DFT results

According to r2SCAN, cubic PbHfO3 (Pm-3m, no. 221) (remark: with spin-orbit coupling) has an E_hull (compound itself excluded from the hull) of 81 meV/atom.
According to r2SCAN, Sr3Sc4O9 (R3, no. 146) has an E_hull (compound itself excluded from the hull) of 27 meV/atom and a cohesive energy (E_coh) of 6.47 eV/atom.
At the r2SCAN level, ordered Mg1.5Zn0.5Au (Cmmm, no. 65) (remark: with spin-orbit coupling) shows an E_hull (compound itself excluded from the hull) of 31 meV/atom.
At the r²SCAN+rVV10 level, CdAlBiTe (R3m, no. 160) (remark: with spin-orbit coupling) shows an E_hull (compound itself excluded from the hull) of 31 meV/atom.
At the optB86b-vdW level, SiS (Pnma, no. 62) shows an E_hull (compound itself excluded from the hull) of 205 meV/atom and a DOS at the Fermi level of 0.03 per eV per atom.
At the r2SCAN level, Ni2HfSb (P63/mmc) (remark: with spin-orbit coupling) shows an E_hull (compound itself excluded from the hull) of 54 meV/atom.
According to r2SCAN, Pt5B2 (C2/c, no. 15) (remark: with spin-orbit coupling) has an E_hull (compound itself excluded from the hull) of 41 meV/atom.
At the r²SCANh level, Bi11Sc12AsO48 (C2, no. 5) (remark: with spin-orbit coupling) shows an E_hull (compound itself excluded from the hull) of 51 meV/atom.
According to r2SCAN, AuSb2 (C2/c, no. 15) (remark: with spin-orbit coupling) has an E_hull (compound itself excluded from the hull) of 38 meV/atom.
According to HSE06, Bi6O8S (R-3, no. 148) (remark: with spin-orbit coupling) has an E_hull (compound itself excluded from the hull) of 105 meV/atom.
At the r2SCAN level, Hf2Ta2C3 (C2/m) (remark: with spin-orbit coupling) shows an E_hull (compound itself excluded from the hull) of 43 meV/atom.
At the r2SCAN level, CsCl-type TmAu (Pm-3m, no. 221) (remark: with spin-orbit coupling) shows an E_hull (compound itself excluded from the hull) of 36 meV/atom.